DFT results

barium vanadium oxide (BaV8O16) (space group P-1) by r2SCAN+U -> shear modulus 52 GPa, Young's modulus 140 GPa
barium zirconium titanium oxide (Ba8Zr7TiO24) (space group P4mm) by r2SCAN0 -> density 6.26 g/cm³
Cu15Mg8MnO32 (space group C2/m) by r2SCAN+U -> volume 11.1 Å³/atom
Sc3SbSe2 (space group C2/c) by the RPA on formation and cohesion (on r2SCAN's orbitals) -> formation energy by the RPA -1.51 eV per atom, cohesive energy by the RPA 4.73 eV per atom
In4AsP3 (space group Amm2) by r²SCAN -> shear modulus 33 GPa, Young's modulus 84 GPa
titanium nickel boride (Ti2Ni21B6) (space group Fm-3m), spin-paired calculation by r²SCAN -> density 8.26 g/cm³, cohesive energy 5.33 eV/atom, states at Fermi level 0.695 per eV per atom
MgNi6Ga6 intermetallic (space group P6/mmm) by r²SCAN -> energy of formation -0.36 eV/atom
Mn3Pd7 intermetallic (space group C2/m), (510)-oriented surface by PET-MAD, on structures that it relaxed and DFT didn't (remark: on (510), C next to Mn, H to Mn and Pd) -> barrier to splitting adsorbed CH4 by a learned potential, which relaxed the structures 0.34 eV, transition-state energy for splitting CH4 by a learned potential, which relaxed the structures -0.16 eV, energy of CH4's fragments side by side by a learned potential, which relaxed the structures -0.75 eV
calcium gallium phosphide (CaGaP) (space group P4/nmm), (001)-oriented surface by r²SCAN -> surface energy 0.47 J/m2
CaTa2Ru3 intermetallic (space group P4/mmm), (001)-oriented surface by r²SCAN -> work function 2.29 eV
Pb2TeSe (10-14) surface (space group R-3m) by r²SCAN -> ionization energy 4.71 eV
platinum tin silicide (PtSnSi) (space group F-43m) by r²SCAN -> energy of formation -0.29 eV/atom
aluminum tin oxide (Al2SnO5) (space group Cmcm), Sr-on-Sn substitution by the study of a defect (r2SCAN, against HSE06's band edges, with one trapped carrier's self-interaction removed) -> defect's formation energy in mid-gap, under the growth that favours it 4.38 eV
sodium tin fluoride (Na3SnF7) (space group Cm) by HSE06 -> theoretical band gap 6.90 eV
Hf3FeSi3 (space group C2/m), (20-1) surface by r²SCAN -> work function 3.50 eV
MgHg3S4 (space group P-43m) by r2SCAN with spin-orbit coupling -> band gap with spin-orbit coupling in r2SCAN 0.77 eV